Calculations on an isolated Ni adatom at the A-type step (square microfacet) of Ru(0001) with r²SCAN+rVV10 (remark: this method missed its lab check on barriers; the slab's magnetism may be an artefact) yield a hopping barrier on the upper terrace of 0.302 eV, a hopping barrier along the step's foot of 0.791 eV, a barrier for descending the step by exchange, from its upper edge of 0.753 eV and a Ehrlich-Schwoebel barrier by exchange (descent saddle less terrace saddle) of 0.574 eV.
With r2SCAN, we obtain for interstitial N in monoclinic HfO2 [P21/c] (in its lowest form at each charge) (remark: not checked against measurements) a transition level above valence band (+2/+1) of 1.17 eV, a pressure coefficient of the transition level's height above the valence band (+2/+1) of -11 meV/GPa and a pressure coefficient of the transition level's depth below the conduction band (+2/+1) of 16 meV/GPa.
With RPBE//rev-vdW-DF2, we obtain for the reaction Ta((CH3)3CN)(NH3)* → Ta((CH3)3CN)(NH2)* + H* on N-terminated ε-TaN(10-11) an activation barrier from the adsorbed reactant of 0.56 eV.
With CCSD(T)//PBE0-D3(BJ), we obtain for the gas-phase reaction Ga(OEt)3 + H2S → Ga(OEt)2(SH) + EtOH (remark: not checked against measurements; the reactants first form a complex; the barrier from the reactants' complex may be much higher) an activation enthalpy at 298 K (one step, from separated reactants) of -17.5 kJ/mol.